Task: estimate the DD-PBE0 on HSE06 geometries result for a vacancy of O next to a vacancy of Y in cubic Y2O3 (Ia-3) (charge 0, spin 1/2, on the Y site with 6 O at a mean 2.28 Å, about C1 symmetry, nucleus: Y with 6 O at 2.19 to 2.32 Å, 2.28 Å from the atom with the most spin) (remark: this charge is never the stable one; the isotropic part lacks core polarization).
Answer: isotropic part of the ⁸⁹Y hyperfine tensor 7.62 MHz and ⁸⁹Y uniaxial hyperfine constant (A∥ − a_iso)/2 0.20 MHz